DFT results

Within SevenNet-l3i5 (machine-learned potential), Al7AsGaSb7 (Pmm2, No. 25) is found to have a mixing enthalpy with respect to Pmm2 GaAl7As8 and Pmm2 GaAl7Sb8 of 14.93 meV per atom.